{"formula": "Si(100)-(2×1) surface with all dimers doubly occupied by F (one per dimer atom)", "case": "one impact of a neutral 5 eV F atom, incidence normal to the surface, impact site 0.1 Å from the uppermost Si atom, passing 0.59 Å from F sitting 1.5 Å above the top and 0.10 Å from Si sitting at the top, target at 0 K, taken at the strongest force on the projectile", "xc": "PBEsol on r2SCAN geometries", "remark": "not checked against measurements; one trajectory, not a mean", "potential energy relative to the slab at rest and the projectile at infinity [eV]": -0.38}
{"formula": "α-quartz SiO2(0001) (9.7 geminal silanols per nm²) with 9.7 OH per nm² replaced by Cl", "case": "one impact of a neutral 50 eV Ar atom, incidence normal to the surface, impact site 0.1 Å from the uppermost Si atom, passing 1.31 Å from Cl sitting 1.5 Å above the top and 0.10 Å from Si sitting at the top, target at 0 K, taken at the strongest force on the projectile", "xc": "RPBE on r2SCAN geometries", "remark": "not checked against measurements; one trajectory, not a mean", "potential energy relative to the slab at rest and the projectile at infinity [eV]": 18.40}